First-principles data

optB88-vdW//rev-vdW-DF2 gives decomposition of adsorbed SiFCH3 to adsorbed CH3 and adsorbed SiF on the Pt(111) surface (remark: not checked against measurements) a reaction energy relative to isolated adsorbed species, without coadsorbate interactions of -0.18 eV.
DFT (r2SCAN) predicts that Al on Hf's site next to Al on Hf's site in monoclinic HfO2 (space group P21/c) (net spin 1 μB at charge -1 and 0 μB at charge -2, in a metastable form at charge -1) (remark: one charge is never the lowest (negative U); such barriers missed their lab check, and real ones can be far lower) has a ΔE_b for electron capture, q = -1 (classical, from potential energy curves along the configuration coordinate) of 1.07 eV.
DFT (PBEsol) predicts that Re impurity diffusion in bulk bcc-Mo (remark: the same calculation in r2SCAN missed its lab check) has a diffusion activation energy Q, including any defect formation of 4.31 eV.
r²SCAN on r²SCAN+rVV10 geometries gives a surface O atom (bonded to Ti, and to Zr of the adsorbate; 0.3 Å above the adsorbate-free surface's top heavy atom) beside the adsorbed product of the step O-H* + Zr(NMe2)4 → O-Zr(NMe2)3* + HNMe2 on hydroxyl-covered anatase TiO2(001) with a terminal OH density of 4.7 × 10¹⁴ cm⁻² (coverage 0.78 per nm²) (remark: the real surface's full reconstruction is left out; the product may have lower forms) a Bader effective charge of oxygen in the ground state of -1.14 e and an O Bader charge (core-hole state, incl. hole charge) of -0.73 e.
r²SCAN on HSE06 geometries gives a nearest-neighbor V_{Mg}–Ti_{Mg} pair in rock-salt MgO (charge +2, spin 1, about C2v symmetry, nucleus: Ti with 6 O at 1.88 to 2.10 Å, part of the defect, 4.58 Å from the atom with the most spin) (remark: HSE06, which gave the structure, may spread the hole too far) a Voronoi spin population of the atom of -0.002 electrons.
DFT (PBEsol) gives adsorbed Cl* on the (111) facet of Ir (space group No. 225) (unreconstructed, with the B step (close-packed, with a triangular microfacet), on the vicinal (332) surface with terraces 12.5 Å wide, one Cl per 8.1 Å of step, with Cl in the terrace's middle, in an fcc hollow, bonded to 3 Ir of the terrace) (remark: converged only to about 0.04 eV) a work function change relative to the clean surface of -0.23 eV.
hybrid DFT (HSE06) predicts that Zn_i near the amorphous SiO2/amorphous InGaZnO4 interface, model 2 (0.7 Å into the amorphous SiO2 from interface 1, bonded to 4 O at charge +2, bonded to 4 O at charge 0, Fermi level at the VBM of amorphous InGaZnO4, against hcp Zn) (remark: one site in one model; includes a wider rearrangement of the stack; a hybrid's energy for a metal is a doubtful reference; not checked against measurements) has an E^f (q = +2) of -5.52 eV and an E^f (q = 0) of -0.14 eV.
rev-vdW-DF2 gives Ni(CH2CHCH2)Cp adsorbed on Si-terminated NiSi2(111) precovered with 7.8 Cl per nm² (1.15 nm² cell) (remark: this method missed its lab check on clean surfaces) a formation energy from gas-phase (allyl)(cyclopentadienyl)nickel of -0.66 eV.